DFT results

Si-doped diamond (Fd-3m) with [Si] = 5.5×10²¹ cm⁻³ (3.12 at.% on C sites), ordered array of charge-neutral dopants, undoped r2SCAN cell parameters, dopant point group -43m by r²SCAN (remark: not checked against measurements) -> mean NN distance dNN of Si 1.718 Å, off-site displacement of the silicon atom 0.00 Å, average distance from the original host atom to its nearest neighbors before substitution 1.541 Å
Si-doped MgZnO2 (Pmc2₁) with 3.12% of the Mg sites replaced by Si (6.6×10²⁰ cm⁻³), ordered alloy, periodic array of neutral dopants, at the undoped r2SCAN lattice, site symmetry m by r²SCAN (remark: not checked against measurements) -> mean NN distance dNN of Si 1.665 Å, shortest nearest-neighbour bond length at the silicon atom 1.664 Å, longest bond length around Si 1.666 Å, off-site displacement of the silicon atom 0.04 Å, average distance from the original host atom to its nearest neighbors before substitution 1.964 Å